Computed values

With vdW-DF-C09, we obtain for the point defect Al(Rh)^× (site 1 of 2) in Al4CuRh3 (Pmmm, orthorhombic) (32-atom cell) a density of electronic states g(E) within roughly 0.4 eV on either side of the Fermi level of 0.354 states/eV per atom. With MS0, we obtain for the point defect Sb(Bi) (site 3 of 3) in InBi3Te6 (Cm, monoclinic) (1 in 9) (remark: doubtful: it includes the strain energy of another functional's geometry) a ΔE_sub of 0.2 eV. With r²SCAN+SOC, we obtain for the InZnCsCl6 (11-20) surface (P312, trigonal) (12.9 Å film) (remark: doubtful: it includes the strain energy of another functional's geometry) a surface energy of 0.1 J/m^2. Calculations on the point defect O(N) (site 2 of 8) in Al4GaIn3N8 (P3m1, trigonal) (1 in 32) with LDA (remark: doubtful: it includes the strain energy of another functional's geometry) yield a ΔE_sub of -1.7 eV.